The (010) surface of Al2Si2O7 (C2/m) (12.2 Å film) was studied in DFT (LDA), where its E_vac − E_CBM equals 3.1 eV. The (101̄0) face of Hf-Co-Al compound HfCoAl (P6̄2m, hexagonal) (t_film = 17.7 Å) was studied in DFT-PBEsol, where its surface energy γ equals 2.4 J/m². Within DD-RSH-CAM, Te substituting for Se (site 3 of 3) in Mg4Zn4S5Se3 (P3m1) (1 in 9) is found to have a computed maximum bandgap in the neighbourhood of the Fermi energy of 3.352 eV and a computed ε(lowest unoccupied) − ε(highest occupied) of 3.352 eV. A Fe atom occupying a Nb lattice site (FeNb) in 2H-niobium diselenide (P6₃/mmc, hexagonal) (1-in-8 replacement) was studied in rVV10 (remark: doubtful), where its spin polarization around the Fermi energy equals -2.90 %. antifluorite potassium hexabromorhenate (Fm3̄m, cubic) was studied in DFT (LDA) (remark: not the ground state), where its ΔEf equals -1.2 eV per atom. Experimentally, K2ReBr6 (Fm-3m) has a formation enthalpy of -1036 kJ/mol (single crystal, 298 K). Within DFT-HSE06, a neutral Bi vacancy (VBi) (next to 2 Bi and 10 In) in In-Bi compound In₁₃Bi₃ (Amm2, orthorhombic) (supercell size: 32 atoms) is found to have an average DOS within approximately ±0.4 eV of the Fermi level of 0.411 states/eV per atom. Within r2SCAN+D3(BJ), a neutral P vacancy (VP) (5-fold site) in calcium scandium rhodium phosphide Ca₂ScRh₇P₃ (I4̄m2, tetragonal) (26 atoms per supercell, pure elements as reference) is found to have a formation energy of 4.4 eV. A neutral N interstitial defect (Nᵢ) in yttrium bismuth selenide Y₆BiSe₅ (C2/m, monoclinic) (36 atoms per supercell, pure elements as reference) was studied in PET-OMat-S (machine-learned potential), where its formation energy equals -1.5 eV. Within DFT-r2SCAN, the (100) surface of LaHfNbN3 (P21/m) (11.1 Å film) is found to have an average distance from each atom to its closest neighbor of 2.195 Å, a slab thickness between the outermost nuclei of 9.748 Å and a minimum atomic pair distance r_min of 2.079 Å. The (110) surface of V4WIr5 (P4/mmm) (7.7 Å film) was studied in PET-MAD-S 1.6 (machine-learned potential), where its surface energy γ equals 3.3 J/m². Within DFT-PBEsol, a Ga atom occupying a Fe lattice site (GaFe) in full-Heusler Co₂FeSi (1-in-8 replacement) is found to have an average DOS within approximately ±0.4 eV of the Fermi level of 1.035 states/eV per atom, a spin polarization around the Fermi energy of -64.46 %, a total magnetization of the cell of 38.75 μB and a maximum atom-resolved spin moment of 2.757 μB. Within DFT (LDA), a two-dimensional crystal of TeSe₂ (C2/m, monoclinic) (1L nanosheet) is found to have a hole effective mass mh* harmonically averaged over directions of 0.504 m0. Within DFT-PBEsol, an Y atom occupying a Sc lattice site (YSc) in scandium iridium boride Sc₂Ir₆B (Fm3̄m, cubic) (1-in-8 replacement) (remark: doubtful) is found to have an average DOS within approximately ±0.4 eV of the Fermi level of 0.457 states/eV per atom. the Mg-Ag compound MgAg₅ (Amm2, orthorhombic) was studied in BLYP, where its average DOS within approximately ±0.4 eV of the Fermi level equals 0.270 states/eV per atom. The (110) face of Zr-Rh-Cu compound Zr₅Rh₄Cu (P4/mmm, tetragonal) (t_film = 9.3 Å) was studied in DFT-PBEsol, where its workfunction equals 3.9 eV. Within DFT-PBEsol, the (010) face of cesium thallium arsenide Cs₂TlAs (P2₁/m, monoclinic) (t_film = 9.9 Å) is found to have an ionization energy of 2.5 eV. the Nb-V-Mo compound Nb₂VMo₅ (I4/mmm, tetragonal) was studied in DFT-PBEsol, where its ΔEf equals -0.1 eV per atom. An In atom occupying a Mg lattice site (InMg) in magnesium rhodium silicide MgRh₂Si (P4/mmm, tetragonal) (1-in-8 replacement) was studied in mBEEF, where its average DOS within approximately ±0.4 eV of the Fermi level equals 0.294 states/eV per atom. BaAg2InSe4 (I-42m) was studied in r2SCAN-L (remark: doubtful: it includes the strain energy of another functional's geometry), where its ΔEf equals -0.9 eV per atom. Neutral antisite Fe on the La sublattice (FeLa) in lanthanum iron zinc oxide La₂FeZnO₆ (R3̄, rhombohedral) (40 atoms per supercell, pure elements as reference) was studied in AM05 (remark: doubtful: it includes the strain energy of another functional's geometry), where its formation energy equals 7.9 eV. A neutral C vacancy (VC) in yttrium tin carbide Y₂SnC (R3̄m, rhombohedral) (supercell size: 28 atoms) was studied in DFT-r2SCAN, where its mean radial shift ⟨Δr⟩ of the defect's first neighbours (negative if inward) equals 0.119 Å and its largest host-atom relaxation distance equals 0.121 Å. Within HISS, a neutral Ti vacancy (VTi) (site 4 of 4) in Ti-Cu-Al compound Ti₂CuAl (P3m1, trigonal) (supercell size: 32 atoms) is found to have an average DOS within approximately ±0.4 eV of the Fermi level of 0.507 states/eV per atom. Within PBEsol+DMFT, the hafnium cobalt antimonide Hf₂CoSb (P2₁/m, monoclinic) is found to have a largest long-lived d-shell local moment in the paramagnetic state of 0.112 μB, a largest instantaneous d-electron local moment of 1.442 μB and a mass enhancement m*/m of 1.121. Within HSEsol, the (010) surface of CoCu7 (P21/m) (6.2 Å film) (remark: doubtful: it includes the strain energy of another functional's geometry) is found to have a surface energy γ of 1.8 J/m².